With PBEsol on r2SCAN+rVV10 geometries, we obtain for a short-circuited HfN(111)/GaN(0001)/HfN(111) capacitor with a wurtzite film and N-terminated electrodes (8 cation planes thick, rock-salt HfN strained to fit the film, abrupt single-domain model) (remark: not checked against measurements; an electrode reconstructed; sensitive to the k-mesh; a band edge is near the Fermi level in r2SCAN+rVV10, so carriers may spill into the film) an out-of-plane electric field in the film (negative if it opposes the polarization) of 1.7 MV/cm.
With HSE, we obtain for Hf_Mo in free-standing monolayer 2H-MoSe2 (remark: such values missed their lab check) a transition level above valence band (-1/-2) of 1.56 eV, a transition level below conduction band (-1/-2) of 0.41 eV and a transition level relative to the vacuum level (-1/-2) of -4.16 eV.
Calculations on a surface O atom (bonded to H and 2 Al, and to Ir of the adsorbate; donating 2 H bonds to O; level with the adsorbate-free surface's top heavy atom; one of 2 alike) beside the adsorbed product of the step O-H* + Ir(acac)3 → O-Ir(acac)2* + Hacac on hydroxylated α-Al2O3(0001) (15.3 bridging OH/nm²) (coverage 0.73 per nm²) with r2SCAN ΔSCF on r2SCAN+rVV10 geometries (remark: its lab check passed, but had no case like this; the product may have lower forms) yield a core-level O 1s binding energy (from the vacuum level of the adsorbate-free surface, calibrated to one measured line) of 536.46 eV, a core-level O 1s binding-energy shift (relative to the substrate's own line) of 2.22 eV, an initial-state part of the O 1s shift (relative to the substrate's own line) of 2.03 eV and a final-state (screening) part of the O 1s shift (relative to the substrate's own line) of 0.19 eV.
With LAK on r2SCAN geometries, we obtain for an O atom (bonded to 4 In; 3.31 Å from the defect) at interstitial H (charge -1; as H on metal; nearest metals In at 1.9 Å, Zn at 2.0 Å, In at 2.0 Å, Ga at 3.2 Å and In at 3.5 Å) in amorphous In-Ga-Zn oxide (In:Ga:Zn = 4:1:1) (remark: such values missed their lab check; a learned potential made the glass; usually not the lowest form at this charge) a quadrupole coupling C_Q of ¹⁷O of 2.44 MHz.
With r2SCAN+rVV10, we obtain for the etch step *Mo + *OH + HF(g) → *Mo-F + H2O(g) (HF turning OH into H2O; once the site has reacted with 1 HF) on Mo(110), with half a layer of O in threefold hollows (2×1) (1.12 nm² cell) a length of the new Mo-F bond in the product of 2.38 Å.
With DLPNO-CCSD(T)/CBS//B3LYP-D4 plus ωB97M-V/SMD solvation, we obtain for the aqueous cleavage of the Si-Si bond of SiH(NH2)2-SiH3 (a cluster model of silicon-rich nitride) by OH⁻ (3 further explicit waters, etchant at 1 mol/L, associative path) (remark: this method missed its lab check) a Gibbs energy of the product complex relative to the separated reactants (25 °C) of -100.3 kJ/mol.
Calculations on an O atom (neighbours Ga at 1.83 Å (which has 4 O), Ga at 1.94 Å (5 O), Ga at 2.00 Å (5 O)) in amorphous Ga-Zn oxide (Ga:Zn = 1:1) (defect-free, quenched sample 1) with r²SCAN (remark: not checked against measurements; a learned potential made the glass) yield an initial-state O 1s binding-energy shift (relative to its element's mean in the defect-free film) of -0.07 eV.
Calculations on the process SiF2Br(g) + e⁻ → SiF2(g) + Br⁺(g) + 2e⁻ with PBE0-D3(BJ)//ωB97X-D3(BJ) (remark: not checked against measurements) yield a thermochemical threshold energy at 0 K of 13.87 eV.